Q: What does HISS give for the (100) surface of CuZn2Al intermetallic in Pmmn, orthorhombic (4.3-Å-thick slab)?
A: The calculated bandgap energy is 0.0 eV.

As measured, bulk W2C (orthorhombic, Pbcn) has a band gap of 0 eV (metallic, no gap).
Task: estimate the HSE06 result for the (11-20) surface of W2C in P-31m (5.2 Å film).
Answer: calculated bandgap energy 0.0 eV

Task: estimate the HSE06 result for the (100) surface of Sr2PbGe2 in Cmmm (8.1 Å film).
Answer: calculated bandgap energy 0.0 eV

Q: What does HISS give for the (110) surface of VW intermetallic in Fd-3m, cubic (8.7-Å-thick slab)?
A: The calculated bandgap energy is 0.0 eV.

Q: What does HSE12s give for yttrium carbide (Y3C) in Immm, orthorhombic?
A: The calculated bandgap energy is 0.0 eV.

Q: What does PBEsol give for the (010) surface of RbAu2PSe4 in I222, orthorhombic (16.0-Å-thick slab)?
A: The calculated bandgap energy is 1.1 eV.

Q: What does HSE06 give for Ti4Zr2CoRh5 intermetallic in I4/mmm, tetragonal?
A: The calculated bandgap energy is 0.0 eV.

Task: estimate the HSE06 result for a (100)-oriented film of Sr2Ni3 intermetallic (thickness ≈ 8 Å, Ba substituted for the outermost Sr).
Answer: calculated bandgap energy 0.0 eV

Q: What does N12 give for the (100) surface of PtNi2 intermetallic in C2/m, monoclinic (11.6-Å-thick slab)?
A: The calculated bandgap energy is 0.0 eV.

Q: What does HISS+SOC give for magnesium cadmium sulfide (MgCdS2) in Pmc2_1, orthorhombic?
A: The calculated bandgap energy is 3.7 eV.

Task: estimate the evGW0@r²SCAN result for K2GeI4 in Fmmm, orthorhombic.
Answer: calculated bandgap energy 1.3 eV

Q: What does LDA give for PbGe3STe2Se in Cm, monoclinic?
A: The calculated bandgap energy is 0.3 eV.